First-principles data

Within MACE-MPA-0 (machine-learned potential), tetragonal Ba₂NbPbO₆ (P4/mmm) is found to have a c44 of 42.16 GPa.

Within PBE+D3(BJ), trigonal CaMg₂Sb₂ (P3̄m1) is found to have a calculated minimum direct band gap of 1.484 eV.

cubic perovskite cesium cadmium fluoride (Pm3̄m) was studied in PBE, where its V/N equals 18.9 Å3/atom.

rhombohedral MnZrO₃ (R3c) was studied in LDA, where its net magnetic moment μ equals 0.00 μ_B/atom.

HfNb2TiO8 (Pm) (-1.2% uniaxial strain along [100]) was studied in r2SCAN, where its distance from titanium to the furthest atom in its first coordination sphere equals 2.022 Å and its average transverse strain equals 0.473 %.

L12 Cu₃Ag (ε_biax = -1% in the (001) plane) was studied in EAM (force field), where its strain energy per atom equals 1.125 meV per atom and its average in-plane stress (tensile positive) equals -1.398 GPa.

Within mBJ, cubic zirconium tetraiodide (ZrI₄) (P4̄3m) (+2% equibiaxial strain in (001), other strain components zero) (remark: doubtful) is found to have a hole eff. mass (directional harmonic avg.) of 2.275 mₑ.

tetragonal K₂TaNbO₆ (P4mm) (ε_biax = +0.8% in the (001) plane) was studied in PET-MAD-S 1.6+D3(BJ) (machine-learned potential), where its V/N equals 12.9 Å3/atom.